First-principles data

PBEsol run on MnP-type MoAs, +6.75% shear deformation between [001] and [010] finished: mean density of states in a window of roughly ±0.2 eV centred on E_F = 0.589 states/eV per atom, strain energy = 15.45 meV/atom, shear stress σ_s = 4.401 GPa
optB88-vdW run on Mn5Ni (Amm2), uniaxially strained by +3% along [010] finished: mean density of states in a window of roughly ±0.2 eV centred on E_F = 1.361 states/eV per atom
LDA run on LaGa2Si2 (P-3m1) finished: mean density of states in a window of roughly ±0.2 eV centred on E_F = 0.412 states/eV per atom
r2SCAN run on ZnAuSb (P6_3mc), (0001)-plane biaxial strain: +3%, cell clamped out of plane finished: mean density of states in a window of roughly ±0.2 eV centred on E_F = 0.287 states/eV per atom
SG4 run on HfMo8 (I4/mmm) finished: mean density of states in a window of roughly ±0.2 eV centred on E_F = 0.513 states/eV per atom
MVS run on Fe2Pt5Ni3 (C2/m) finished: mean density of states in a window of roughly ±0.2 eV centred on E_F = 0.742 states/eV per atom, DOS spin polarization near E_F = -64.11 %, largest atomic spin magnetic moment = 3.245 μ_B
r2SCAN run on Fe2Hf3Si4 (C2/m) finished: mean density of states in a window of roughly ±0.2 eV centred on E_F = 0.434 states/eV per atom
PBEsol run on Pt2RuAl4 (R3m) (remark: doubtful: the average over energy may be far from the value at the Fermi level itself, and can even change the other way) finished: mean density of states in a window of roughly ±0.2 eV centred on E_F = 0.580 states/eV per atom
HSE06 run on VMnAl2 (P4/mmm) finished: mean density of states in a window of roughly ±0.2 eV centred on E_F = 0.400 states/eV per atom, DOS spin polarization near E_F = -40.34 %, largest atomic spin magnetic moment = 3.325 μ_B
rVV10+SOC run on BaIrO2 (Cmcm), +1% biaxial strain in the (010) plane finished: mean density of states in a window of roughly ±0.2 eV centred on E_F = 0.416 states/eV per atom
r2SCAN run on Ta2NiAs (P2_1/m), (100) plane strained biaxially by +1% finished: mean density of states in a window of roughly ±0.2 eV centred on E_F = 0.492 states/eV per atom, strain energy = 2.886 meV/atom, average in-plane stress (σ_xx + σ_yy)/2 (tensile > 0) = 3.089 GPa
PBEsol run on Y3Ir2AgIn3 (P-62m), 2 GPa finished: mean density of states in a window of roughly ±0.2 eV centred on E_F = 0.635 states/eV per atom
PBEsol run on PtPd3Ni2Si3 (Amm2), (001) plane strained biaxially by +0.75% finished: mean density of states in a window of roughly ±0.2 eV centred on E_F = 0.244 states/eV per atom, strain energy = 0.864 meV/atom, average in-plane stress (σ_xx + σ_yy)/2 (tensile > 0) = 1.666 GPa
LAK run on NiAgCuAl (Pmmm), +2% biaxial strain in the (001) plane finished: mean density of states in a window of roughly ±0.2 eV centred on E_F = 0.417 states/eV per atom, mean Fermi speed = 6.033 10⁵ m/s
PBEsol run on IrHgS4 (P2/m) finished: mean density of states in a window of roughly ±0.2 eV centred on E_F = 0.451 states/eV per atom
r2SCAN run on Cu2Ni3Sn2 (C2/m), (001) plane strained biaxially by -0.75% finished: mean density of states in a window of roughly ±0.2 eV centred on E_F = 0.534 states/eV per atom, strain energy = 0.843 meV/atom, average in-plane stress (σ_xx + σ_yy)/2 (tensile > 0) = -1.204 GPa
PBEsol run on FeGa6Ge2 (P-62m) finished: mean density of states in a window of roughly ±0.2 eV centred on E_F = 0.367 states/eV per atom
r2SCAN+D3(BJ) run on InNbS3 (P2_1/m) finished: mean density of states in a window of roughly ±0.2 eV centred on E_F = 0.200 states/eV per atom
PBEsol+SOC run on CeLi2Zn3 (P6/mmm) finished: mean density of states in a window of roughly ±0.2 eV centred on E_F = 1.621 states/eV per atom, largest atomic spin magnetic moment = 0.682 μ_B, magnitude of the largest atomic orbital magnetic moment = 0.727 μ_B
PBEsol run on Sc5Sb (Cmmm), 0.5 GPa finished: mean density of states in a window of roughly ±0.2 eV centred on E_F = 1.522 states/eV per atom
vdW-DF run on Co2HfSi2 (I4/mmm), uniaxially strained by +1% along [110] finished: mean density of states in a window of roughly ±0.2 eV centred on E_F = 0.539 states/eV per atom
r2SCAN run on Nb2Co3Mo (R-3m) finished: mean density of states in a window of roughly ±0.2 eV centred on E_F = 1.006 states/eV per atom
PBEsol run on BaAu2 (P6/mmm), on the lattice of BaGe2 finished: mean density of states in a window of roughly ±0.2 eV centred on E_F = 0.476 states/eV per atom, C11 = 130.7 GPa, C12 = 138.6 GPa, C13 = 41.31 GPa, C33 = 59.93 GPa, C44 = 13.42 GPa
HSEsol run on SrAuIn3 (I4mm) finished: mean density of states in a window of roughly ±0.2 eV centred on E_F = 0.296 states/eV per atom